Calculated properties

crystal & symmetry & theory & result \\
\hline
CuO$_6$Y$_3$ & P$\bar{1}$, #2 & DFT (r2SCAN) & mean phonon frequency (Y) 189 cm-1; mean phonon frequency (Cu) 277 cm-1; mean phonon frequency (O) 420 cm-1 \\
CrGeMn$_2$S$_6$ & R3, #146 & DFT (r2SCAN) & mean phonon frequency (Mn) 186 cm-1; mean phonon frequency (Cr) 215 cm-1; mean phonon frequency (Ge) 130 cm-1; mean phonon frequency (S) 230 cm-1 \\